{"compound": "BaIn6", "space_group": "P4/nbm, tetragonal", "method": "r²SCAN", "remark": "+0.58 eV and +1.02 eV on other faces", "hydrogen adsorption energy minus oxygen adsorption energy with the r2SCAN meta-GGA functional [eV]": 0.58}
{"compound": "GaZnZr6", "space_group": "Pm-3, cubic", "method": "r²SCAN", "remark": "+2.78 eV on another face", "hydrogen adsorption energy minus oxygen adsorption energy with the r2SCAN meta-GGA functional [eV]": 2.55}